Simulation summary

Crystal	Symmetry	Method	Result
BaAl4Sb2O12	No. 87	r2SCAN	hole effective mass mh* in the (001) plane 2.3 m_e; effective mass of holes in the c direction 2.7 m_e
Rb2SrCeTe4	No. 10	r2SCAN+rVV10	b-axis hole effective mass 0.67 m_e; hole effective mass mh* at 13° from the (100) normal 1.1 m_e; valence-band hole effective mass at an angle of 13° to c 3.1 m_e
Sr2Ga2S5	No. 61	r2SCAN	effective mass of holes in the c direction 0.58 m_e; mh* along a 1.6 m_e; b-axis hole effective mass 4.9 m_e
Al2(CN2)3	No. 167	r2SCAN	hole effective mass mh* in the (001) plane 1.7 m_e; effective mass of holes in the c direction 3.2 m_e
scheelite-type DyVO4	-	r2SCAN	hole effective mass mh* in the (001) plane 2.2 m_e; effective mass of holes in the c direction 9.7 m_e
PuTaN3	No. 62	r2SCAN	b-axis hole effective mass 0.34 m_e; effective mass of holes in the c direction 0.60 m_e; mh* along a 0.95 m_e
Er2SiO4Se	No. 57	r2SCAN	b-axis hole effective mass 0.32 m_e; effective mass of holes in the c direction 16 m_e; mh* along a 19 m_e
Mn2Hf3S8	No. 12	r2SCAN	b-axis hole effective mass 0.74 m_e; effective mass of holes at 6° to the ab-plane normal 5.8 m_e; hole effective mass at 6° from the a axis 9.1 m_e